Simulation summary

With r²SCAN, we obtain for Fe<sub>6</sub>RhIr (P4/mmm, no. 123) an unscreened Drude ħω_p of 5.27 eV, a solar absorptance at zero transmittance of 39 %, a light transmittance τ<sub>v</sub> of a 10 nm layer of 20 %, a hyperbolic spectral bandwidth Δ(ħω) of 0.00 eV and a mean interband ε″ (800–2500 nm) of 37.
Calculations on Sc3PdN (Pm-3m) with r²SCAN yield an unscreened Drude ħω_p of 3.30 eV, a lowest plasmon excitation energy of 12.10 eV, a solar absorptance at zero transmittance of 54 %, a light transmittance τ<sub>v</sub> of a 10 nm layer of 36 % and a mean interband ε″ (800–2500 nm) of 20.
Calculations on Mg<sub>5</sub>Rh<sub>6</sub>Ge (Immm, no. 71) with r²SCAN yield an unscreened Drude ħω_p of 5.33 eV, a lowest bare plasma energy over all polarisations of 5.23 eV, a lowest plasmon excitation energy of 17.47 eV, a −ε′/ε″ (633 nm) of 0.30, a solar absorptance at zero transmittance of 37 % and a light transmittance τ<sub>v</sub> of a 10 nm layer of 32 %.
Calculations on Y<sub>4</sub>Ni<sub>2</sub>In<sub>5</sub> (P2/m, no. 10) with r²SCAN yield an unscreened Drude ħω_p of 3.92 eV, a lowest bare plasma energy over all polarisations of 2.90 eV, a lowest plasmon excitation energy of 12.79 eV, a −ε′/ε″ (633 nm) of 0.25, a solar absorptance at zero transmittance of 39 % and a light transmittance τ<sub>v</sub> of a 10 nm layer of 30 %.
Calculations on La<sub>2</sub>CuAg (Pmn2<sub>1</sub>, no. 31) with r²SCAN yield an unscreened Drude ħω_p of 2.43 eV, a lowest bare plasma energy over all polarisations of 2.03 eV, a lowest plasmon excitation energy of 10.98 eV, a −ε′/ε″ (633 nm) of 0.64, a solar absorptance at zero transmittance of 38 % and a light transmittance τ<sub>v</sub> of a 10 nm layer of 35 %.
With r²SCAN, we obtain for CaAgGa (Pnma, no. 62) an unscreened Drude ħω_p of 4.08 eV, a lowest bare plasma energy over all polarisations of 3.38 eV, a lowest plasmon excitation energy of 11.93 eV, a −ε′/ε″ (633 nm) of 0.24, a solar absorptance at zero transmittance of 36 % and a light transmittance τ<sub>v</sub> of a 10 nm layer of 25 %.
Calculations on CrNi<sub>6</sub>Cu (P4/mmm, no. 123) with r²SCAN yield an unscreened Drude ħω_p of 3.87 eV, a lowest bare plasma energy over all polarisations of 2.58 eV, a lowest plasmon excitation energy of 11.37 eV, a −ε′/ε″ (633 nm) of 0.61, a solar absorptance at zero transmittance of 29 % and a light transmittance τ<sub>v</sub> of a 10 nm layer of 16 %.
Calculations on Zr<sub>2</sub>Co<sub>3</sub>Cu (P6<sub>3</sub>/mmc, no. 194) with r²SCAN yield an unscreened Drude ħω_p of 2.97 eV, a lowest bare plasma energy over all polarisations of 2.35 eV, a lowest plasmon excitation energy of 16.44 eV, a −ε′/ε″ (633 nm) of 0.24, a solar absorptance at zero transmittance of 37 % and a light transmittance τ<sub>v</sub> of a 10 nm layer of 17 %.
With r²SCAN, we obtain for Y6C2Te3Se (C2/m) an unscreened Drude ħω_p of 2.54 eV, a lowest bare plasma energy over all polarisations of 1.72 eV, a lowest plasmon excitation energy of 15.99 eV, a solar absorptance at zero transmittance of 68 %, a light transmittance τ<sub>v</sub> of a 10 nm layer of 47 % and a hyperbolic spectral bandwidth Δ(ħω) of 0.11 eV.
With r²SCAN, we obtain for YTaCo<sub>2</sub> (P4/mmm, no. 123) an unscreened Drude ħω_p of 3.31 eV, a lowest bare plasma energy over all polarisations of 1.92 eV, a lowest plasmon excitation energy of 14.88 eV, a solar absorptance at zero transmittance of 49 %, a light transmittance τ<sub>v</sub> of a 10 nm layer of 21 % and a hyperbolic spectral bandwidth Δ(ħω) of 0.00 eV.
With r²SCAN, we obtain for Ti4Al3 (P6/mmm) an unscreened Drude ħω_p of 3.51 eV, a lowest bare plasma energy over all polarisations of 2.97 eV, a lowest plasmon excitation energy of 17.09 eV, a −ε′/ε″ (633 nm) of 0.20, a solar absorptance at zero transmittance of 39 % and a light transmittance τ<sub>v</sub> of a 10 nm layer of 23 %.
Calculations on Tm2Ni3Si5 (Ibam) with r²SCAN yield an unscreened Drude ħω_p of 3.41 eV, a lowest bare plasma energy over all polarisations of 2.77 eV, a lowest plasmon excitation energy of 18.48 eV, a solar absorptance at zero transmittance of 45 %, a light transmittance τ<sub>v</sub> of a 10 nm layer of 25 % and a hyperbolic spectral bandwidth Δ(ħω) of 0.00 eV.
Calculations on PuPtH<sub>6</sub> (R-3m, no. 166) with r²SCAN yield an unscreened Drude ħω_p of 1.56 eV, a lowest plasmon excitation energy of 14.19 eV, a solar absorptance at zero transmittance of 70 %, a light transmittance τ<sub>v</sub> of a 10 nm layer of 78 % and a mean interband ε″ (800–2500 nm) of 15.
With r2SCAN+rVV10, we obtain for CuTe (P4/nmm, no. 129) an unscreened Drude ħω_p of 4.86 eV, a lowest bare plasma energy over all polarisations of 3.80 eV, a lowest plasmon excitation energy of 2.49 eV, a width of the transparency window above the plasmon of 0.00 eV, a −ε′/ε″ (633 nm) of 1.5 and a solar absorptance at zero transmittance of 41 %.
Calculations on Rh2In3 (P-3m1) with r²SCAN yield an unscreened Drude ħω_p of 5.60 eV, a lowest bare plasma energy over all polarisations of 5.13 eV, a lowest plasmon excitation energy of 12.25 eV, a −ε′/ε″ (633 nm) of 0.47, a solar absorptance at zero transmittance of 41 % and a light transmittance τ<sub>v</sub> of a 10 nm layer of 41 %.
Calculations on Bi<sub>2</sub>Cu<sub>2</sub>InO<sub>4</sub>S<sub>2</sub> (I4/mmm, no. 139) with r2SCAN+rVV10 yield an unscreened Drude ħω_p of 1.72 eV, a lowest bare plasma energy over all polarisations of 0.31 eV, a lowest plasmon excitation energy of 0.99 eV, a width of the transparency window above the plasmon of 0.81 eV, a solar absorptance at zero transmittance of 75 % and a light transmittance τ<sub>v</sub> of a 10 nm layer of 70 %.
Calculations on Zr<sub>2</sub>SnSb<sub>2</sub> (P4/mbm, no. 127) with r²SCAN yield an unscreened Drude ħω_p of 3.03 eV, a lowest bare plasma energy over all polarisations of 2.70 eV, a lowest plasmon excitation energy of 16.42 eV, a solar absorptance at zero transmittance of 47 %, a light transmittance τ<sub>v</sub> of a 10 nm layer of 24 % and a hyperbolic spectral bandwidth Δ(ħω) of 0.00 eV.
With r2SCAN+U, we obtain for Ba<sub>3</sub>Fe<sub>2</sub>O<sub>7</sub> (I4/mmm, no. 139) an unscreened Drude ħω_p of 2.09 eV, a lowest bare plasma energy over all polarisations of 0.67 eV, a lowest plasmon excitation energy of 3.66 eV, a width of the transparency window above the plasmon of 0.00 eV, a solar absorptance at zero transmittance of 71 % and a light transmittance τ<sub>v</sub> of a 10 nm layer of 69 %.
With r²SCAN, we obtain for ZrTi (Pmma, no. 51) an unscreened Drude ħω_p of 3.81 eV, a lowest bare plasma energy over all polarisations of 3.75 eV, a lowest plasmon excitation energy of 9.47 eV, a −ε′/ε″ (633 nm) of 0.00, a solar absorptance at zero transmittance of 38 % and a light transmittance τ<sub>v</sub> of a 10 nm layer of 15 %.
With r²SCAN, we obtain for Sc2SnP (R-3m) an unscreened Drude ħω_p of 3.63 eV, a lowest bare plasma energy over all polarisations of 2.28 eV, a lowest plasmon excitation energy of 15.86 eV, a solar absorptance at zero transmittance of 47 %, a light transmittance τ<sub>v</sub> of a 10 nm layer of 31 % and a hyperbolic spectral bandwidth Δ(ħω) of 0.00 eV.
Calculations on Sr<sub>3</sub>In<sub>2</sub>Ga<sub>3</sub> (Cmcm, no. 63) with r²SCAN yield an unscreened Drude ħω_p of 2.53 eV, a lowest bare plasma energy over all polarisations of 1.84 eV, a lowest plasmon excitation energy of 11.71 eV, a solar absorptance at zero transmittance of 44 %, a light transmittance τ<sub>v</sub> of a 10 nm layer of 17 % and a hyperbolic spectral bandwidth Δ(ħω) of 0.00 eV.
Calculations on Sc5Pd2As (I4/mcm) with r²SCAN yield an unscreened Drude ħω_p of 2.10 eV, a lowest bare plasma energy over all polarisations of 1.93 eV, a lowest plasmon excitation energy of 13.07 eV, a −ε′/ε″ (633 nm) of 0.35, a solar absorptance at zero transmittance of 46 % and a light transmittance τ<sub>v</sub> of a 10 nm layer of 42 %.
With r2SCAN+U, we obtain for BaU<sub>4</sub>O<sub>10</sub> (I4/mmm, no. 139) an unscreened Drude ħω_p of 0.96 eV, a lowest plasmon excitation energy of 14.77 eV, a solar absorptance at zero transmittance of 84 %, a light transmittance τ<sub>v</sub> of a 10 nm layer of 87 % and a mean interband ε″ (800–2500 nm) of 2.0.
Calculations on NbMnSi (P-62m, no. 189) with r²SCAN yield an unscreened Drude ħω_p of 1.84 eV, a lowest plasmon excitation energy of 20.40 eV, a solar absorptance at zero transmittance of 45 %, a light transmittance τ<sub>v</sub> of a 10 nm layer of 23 % and a mean interband ε″ (800–2500 nm) of 39.